Simulation summary

Crystal & Space group & Functional & Result \\
\hline
C$_4$HfTa$_5$ & C2/m & r2SCAN meta-GGA & reflectance (450 nm) 46 %; reflectance (550 nm) 49 %; reflectance (633 nm) 50 %; reflectance (650 nm) 51 % \\
O$_6$PuSr$_2$Y & P2$_1$/c & r2SCAN meta-GGA & energy of formation -3.4 eV per atom \\